Simulation summary

compound & space group & case & theory & result \\
\hline
CsScV2O7 & R3m & - & r²SCAN & average volume per atom 18 Å^3/atom \\
tetragonal NbTiBa₂O₅S & P4mm, #99 & wavelength: 633, thickness: 10 & r²SCAN & yellowness (b*) -10; chroma C* 10; total solar absorptance of a smooth, flat surface 72 %; visible light transmittance of a film 10 nm thick 91 %; width of the photon-energy interval showing hyperbolic behaviour 0.26 eV; difference in %R between polarizations (λ = 633 nm) 3 points \\
monoclinic ZrS₃C₂N₂ & C2/m, #12 & - & r²SCAN+rVV10 & average volume per atom 22 Å^3/atom \\
LiLaO2 & R-3m & - & r²SCAN+U & total magnetic moment per atom 0.0 Bohr magnetons per atom \\
tetragonal AlReSi & P4/mmm, #123 & - & PBE & E_f -0.4 eV atom⁻¹ \\
CsCl-type OsTi & - & - & phonons alone in r²SCAN, at 300 K & electron mean free path at 300 K 61.3 nm \\
InAlWO6 & P42nm & - & r²SCAN & average volume per atom 11 Å^3/atom \\
antiperovskite Pt₃SrP & - & - & r²SCAN & total solar absorptance of a smooth, flat surface 45 %; plasmonic figure of merit −ε′/ε″ at 532 nm 0.13; reflectance (532 nm) 57 %; visible light transmittance of a film 10 nm thick 21 %; difference in %R between polarizations (λ = 532 nm) 8 points; second-highest principal plasma energy divided by the highest 0.86 \\
cubic BiAg₆KO₈ & Pm-3, #200 & - & r²SCAN & root mean square Fermi velocity 3.20 10⁵ m/s \\
cubic PdRhMg₂ & Fm-3m, #225 & - & r²SCAN & electrical resistivity of a square nanowire 8 nm wide at 300 K (r2SCAN) 25.3 uOhm cm \\
ZrMoSb & I4/mmm & - & r²SCAN & E_f -0.5 eV atom⁻¹ \\
orthorhombic ytterbium thioaluminate & Cccm, #66 & temperature: 300 & Boltzmann equation in r²SCAN & average lattice thermal conductivity at 300 K (r2SCAN) 2.9 W/(m·K) \\